DFT-LDA run on AlW3 (space group Fm-3m) finished: ΔHf = 0.15 eV/atom
r²SCAN run on monoclinic carbon dioxide (space group C2/c) (remark: doubtful: it includes the strain energy of another functional's geometry) finished: ΔHf = -0.82 eV/atom